Simulation summary

When Au2In6Sn [P-3m1, no. 164] (ordered, space group P3m1, 17% unlike pairs) is calculated with r2SCAN, the E_form is -0.2 eV per atom.
When a sheet of SnPtS2Se2 (biaxially strained in plane by +2.4%) is calculated with HSE06 (remark: doubtful: the k-points may have missed a band edge, or a crossing of bands), the electron affinity is 4.6 eV.
We ran PBE on Sn4GeC3 [P-43m, no. 215] and found that its volume per atom is 19 Å^3/atom.
When CoMnAs2 [Pmn2_1, no. 31] (at a pressure of 4 GPa) is calculated with LDA, the calculated band gap E_g is 0.0 eV.
We ran MACE-MPA-0 (machine-learned potential) on CaCl2-type CaBr2 [Pnnm, no. 58] ((100)-plane biaxial strain: -1.2%) and found that its lowest zone-centre optic mode frequency (negative when imaginary) is 10.01 1/cm.
We ran LDA on In3Al2N2Sb3 [Imm2, no. 44] and found that its calculated band gap E_g is 0.0 eV.
We ran PBEsol+SOC on fcc Pb and found that its bulk elastic modulus is 46 GPa. When it is measured, the bulk modulus is 44 GPa (298 K).
We ran PBE+D3(BJ) on ordered Cd0.25Zn0.75Se [Cm, no. 8] (at a pressure of 12 GPa) and found that its hole conductivity effective mass (directional harmonic mean) is 0.292 m_0.